Simulation summary

1. AlAuS$_{2}$ [R$\bar{3}$m, rhombohedral], +2% biaxial strain in (0001), no Poisson relaxation: PET-MAD-S 1.6 (machine-learned potential) strain-induced change in total energy 7.219 meV per atom, mean in-plane stress σ$_{∥}$ (positive = tensile) 2.850 GPa
2. Ga$_{2}$InP$_{2}$Sb [Imm2, orthorhombic], -2.25% axial strain in the [010] direction: LDA strain-induced change in total energy 4.149 meV per atom, σ (uniaxial, tension positive) -2.457 GPa
3. ordered CaHf$_{0.5}$Zr$_{0.5}$Sb$_{0.5}$P$_{1.5}$ [Pm, monoclinic], under biaxial strain of +1% in the (001) plane: PET-MAD-S 1.6 (machine-learned potential) strain-induced change in total energy 1.951 meV per atom, mean in-plane stress σ$_{∥}$ (positive = tensile) 1.364 GPa
4. Pd$_{2}$Cl$_{5}$F$_{3}$ [Cm, monoclinic], -3.6% biaxial strain in (001), no Poisson relaxation: PBEsol strain-induced change in total energy 16.44 meV per atom, mean in-plane stress σ$_{∥}$ (positive = tensile) -4.383 GPa
5. PtS$_{2}$ [P6$_{3}$mc, hexagonal], +1.6% biaxial strain in (0001), no Poisson relaxation: LDA strain-induced change in total energy 7.159 meV per atom, mean in-plane stress σ$_{∥}$ (positive = tensile) 3.974 GPa
6. GeSb$_{2}$Te$_{4}$ [R3m, rhombohedral], +2% axial strain in the [11$\bar{2}$0] direction: r²SCAN+rVV10 strain-induced change in total energy 2.302 meV per atom, σ (uniaxial, tension positive) 1.154 GPa
7. FrLuSe2 [R-3m], +1.6% biaxial strain in the (10-10) plane: PET-MAD-S 1.6 (machine-learned potential) strain-induced change in total energy 3.886 meV per atom, mean in-plane stress σ$_{∥}$ (positive = tensile) 1.151 GPa
8. SnCaS$_{2}$ [P4/mmm, tetragonal], under biaxial strain of +1.5% in the (001) plane: SevenNet-0 (machine-learned potential) strain-induced change in total energy 3.210 meV per atom, mean in-plane stress σ$_{∥}$ (positive = tensile) 1.357 GPa
9. Al$_{4}$GaInP$_{2}$As$_{4}$ [Cm, monoclinic], under biaxial strain of +2% in the (100) plane: GFN1-xTB (tight binding) strain-induced change in total energy 6.078 meV per atom, mean in-plane stress σ$_{∥}$ (positive = tensile) 2.172 GPa
10. ordered Ga$_{0.25}$Al$_{0.75}$P$_{0.25}$As$_{0.75}$ [Cm, monoclinic], -1.5% biaxial strain in (010), no Poisson relaxation: PET-OMAD-S (machine-learned potential) strain-induced change in total energy 5.437 meV per atom, mean in-plane stress σ$_{∥}$ (positive = tensile) -2.697 GPa
11. IrRh$_{3}$ [Pm$\bar{3}$m, cubic], -1.5% axial strain in the [001] direction: PET-OMat-S (machine-learned potential) strain-induced change in total energy 3.184 meV per atom, σ (uniaxial, tension positive) -4.814 GPa
12. NaH$_{3}$N$_{3}$C$_{3}$O$_{3}$Cl [R3m, rhombohedral], under biaxial strain of -2.25% in the (0001) plane: PET-OMat-S (machine-learned potential) strain-induced change in total energy 2.479 meV per atom, mean in-plane stress σ$_{∥}$ (positive = tensile) -1.240 GPa
13. Ba3FeBi2O9 [P-3m1], +6.75% shear strain between [11-20] and [1-100]: PET-OMat-S (machine-learned potential) strain-induced change in total energy 13.91 meV per atom, tangential stress 4.164 GPa
14. ordered In$_{0.5}$Al$_{0.5}$P$_{0.5}$As$_{0.5}$ [P3m1, trigonal], -3% axial strain in the [1$\bar{1}$00] direction: GFN1-xTB (tight binding) strain-induced change in total energy 2.506 meV per atom, σ (uniaxial, tension positive) -0.831 GPa
15. In$_{3}$Pd$_{2}$ [P$\bar{3}$m1, trigonal], +2.4% strain along [0001], no Poisson relaxation: MACE-MPA-0 (machine-learned potential) strain-induced change in total energy 5.352 meV per atom, σ (uniaxial, tension positive) 3.271 GPa
16. 4H-Ge [P63/mmc], -1.6% uniaxial strain along [11-20]: r2SCAN strain-induced change in total energy 2.657 meV per atom, σ (uniaxial, tension positive) -2.363 GPa